HSE06@PBE run on chalcopyrite AgGaS2 (I-42d), (110) surface, 7.9 Å film finished: electron affinity = 3.9 eV
DFT-PBE run on chalcopyrite copper aluminium disulphide(110) surface, 7.5 Å slab finished: electron affinity = 3.7 eV
PBE+D3 run on hexagonal lanthanum oxysulphide(11-20) surface, 6.1 Å slab finished: electron affinity = 1.7 eV
PBE+D3(BJ) run on GeSe6Sn2 (P-31m), 2D sheet, 1-layer slab finished: electron affinity = 5.3 eV
PBE+D3 run on As2In3Sb(11-20) surface (P3m1), 8.8 Å slab finished: electron affinity = 3.9 eV
r2SCAN+rVV10 run on BrClN2Ti2 (Pmm2), 2D sheet, layer count 2 (remark: doubtful) finished: electron affinity = 5.6 eV
DFT-r2SCAN run on chromium(III) oxide chloride (Pmmn), 2D sheet, layer count 3 finished: electron affinity = 4.9 eV
PBE0@PBE run on β-trisilicon tetranitride(0001) surface (P63/m), 7.3 Å slab finished: electron affinity = 3.1 eV; vs measured: Si3N4 (amorphous): electron affinity 2 eV
DFT (LDA) run on BiNaTe2(11-20) surface (R3m), 10.5 Å slab finished: electron affinity = 4.3 eV
r2SCAN+rVV10 run on C2FeN2S2 (C2/m), 2D sheet, layer count 2 finished: electron affinity = 4.8 eV
DFT-PBE run on Sb2Se2Te, 2D sheet, -1.5% in-plane biaxial strain (remark: doubtful) finished: electron affinity = 4.6 eV
r2SCAN+D3(BJ)-ATM run on Mg4O7Zn3(100) surface (C2/m), 9.5 Å slab finished: electron affinity = 2.3 eV